{"formula": "unsupported 6-cation-layer ZrO2 (-111) slab cleaved from the monoclinic P21/c phase", "case": "H2O coverage of 2 per face, 2 Gd in place of Zr and 1 missing O per 44 Å² cell, central-layer dopants", "xc": "r2SCAN+rVV10", "remark": "not checked against measurements", "dissolution energy of bixbyite Gd2O3 with displaced host cations forming monoclinic ZrO2 [eV per Gd]": 0.669}
{"formula": "unsupported 6-cation-layer Hf0.5Zr0.5O2 (111) slab cleaved from the monoclinic P21/c phase", "case": "Hf and Zr in alternate planes, bare, 2 Gd on Hf sites and 1 O vacancy per 49 Å² cell, dopants in the second cation layer", "xc": "r2SCAN on r2SCAN+rVV10 geometries", "remark": "not checked against measurements", "dissolution energy of bixbyite Gd2O3 with displaced host cations forming monoclinic HfO2 [eV per Gd]": 0.045, "change in the vacuum level difference across the slab relative to the undoped slab (surface closer to the dopants minus surface farther away) [eV]": -0.79}